DFT results

HISS run on NbNi2Al5 (I4/mmm), (100) surface, 3.9 Å film finished: WF = 4.49 eV
HSE06 run on PdSi₃P₄ (I4̄2m, tetragonal), Bi-for-Si substitution (BiSi) (site 2 of 2), 1 out of 12 finished: computed gap between the highest occupied and lowest unoccupied levels = 0.000 eV
HISS run on Nb₅Ru₆Pt intermetallic (Immm, orthorhombic), (001) face, 19.0 Å thick film finished: WF = 4.62 eV
mBJ run on C40 CrSi₂ (P6₂22, hexagonal), Cd-for-Si substitution (CdSi), doped with 4.17% cadmium (remark: doubtful: the moment doesn't fit the electron count, so bands are partly filled on this k-mesh) finished: net magnetic moment of the simulation cell (spin only) = 1.493 Bohr magnetons, maximum local spin moment = 0.558 Bohr magnetons
PBEsol run on InAl₃As₂Sb₂ (Cmm2, orthorhombic) finished: heat of formation = -0.20 eV per atom
r2SCAN run on W₄PtCuAl₁₀ intermetallic (Fmmm, orthorhombic) finished: cell parameter a = 7.589 angstrom, b = 7.594 angstrom, unit cell dimension c = 16.43 angstrom
r2SCAN+SOC run on rock-salt InTe, Au-for-In substitution (AuIn), 1 out of 16 finished: DOS near E_F (about ±0.4 eV) = 0.393 states/eV per atom
HSE06 run on MnWN2 (P63/mmc), Sn substituting for W, 1 in 8 (remark: doubtful: it includes the strain energy of another functional's geometry) finished: substitutional energy = 7.25 eV
PBEsol run on MnPd₂Ga intermetallic (P4/mmm, tetragonal), neutral Pd antisite on the Mn site (PdMn), 32-atom host supercell finished: mean radial displacement of the defect's first coordination shell (positive outward) = 0.011 angstrom, largest host-atom relaxation distance = 0.103 angstrom
MS-B86bl run on Ca₃InGa intermetallic, film with its surfaces parallel to the (001) planes, t_film ≈ 8 Å, surface ∥ parent {110}_tet, Li replacing the outermost Ca finished: WF = 3.51 eV
PBEsol run on Sc₂PbZrO₆ (scandium lead zirconium oxide) (R3, rhombohedral), Mg-for-Sc substitution (MgSc) (site 2 of 2), 1 out of 8 (remark: doubtful) finished: net magnetic moment of the simulation cell (spin only) = 0.446 Bohr magnetons, maximum local spin moment = 0.028 Bohr magnetons
BLYP run on LaYS₂ (lanthanum yttrium sulfide) (R3̄m, rhombohedral), (112̄0) face, 3.9 Å thick film (remark: doubtful) finished: DOS near E_F (about ±0.2 eV) = 0.983 states/eV per atom
r2SCAN run on B1 ScS, sodium replacing scandium, substitution level 1/16 finished: DOS near E_F (about ±0.4 eV) = 0.490 states/eV per atom
HISS run on Ca4LaSe5 (I4/mmm), (100) surface, 8.3 Å film (remark: doubtful: it includes the strain energy of another functional's geometry) finished: E_surf = 0.88 J/m^2
r2SCAN+SOC run on Y₅Cd intermetallic (P4/mmm, tetragonal) finished: DOS near E_F (about ±0.4 eV) = 1.430 states/eV per atom
SOGGA run on V₂Pt₃Zn intermetallic (P4/mmm, tetragonal), (101) face, 10.6 Å thick film (remark: doubtful: it includes the strain energy of another functional's geometry) finished: E_surf = 2.79 J/m^2